The (010) surface of MgCd2STe2 (Imm2) (19.9 Å film) was studied in PBEsol, where its electron affinity equals 4.18 eV. The (100) surface of CdHg4Te5 (I-4m2) (9.2 Å film) was studied in PBEsol, where its electron affinity equals 4.27 eV. A two-dimensional crystal of Br1 H1 I1 Y1 was studied in HISS (remark: doubtful), where its electron affinity equals 2.30 eV. The (100) surface of Cs2AgAuCl6 (I4/mmm) (14.4 Å film) was studied in vdW-DF3-opt2, where its electron affinity equals 5.21 eV. Within LDA, the (101) surface of AuGaSe2 (P42/m) (13.2 Å film) is found to have an electron affinity of 4.14 eV. Within TASK, the (110) surface of LaTl5Te4 (C2/m) (8.9 Å film) is found to have an electron affinity of 2.33 eV. A two-dimensional crystal of H1 Se2 Ta1 (R3m, rhombohedral) (3 monolayers) was studied in HSE12s (remark: doubtful), where its electron affinity equals 3.65 eV. Within BEEF-vdW, a (11-20)-oriented surface of Ca1 Cl3 Rb1 (R3c, rhombohedral) (slab thickness = 11.3 Å) is found to have an electron affinity of 2.71 eV.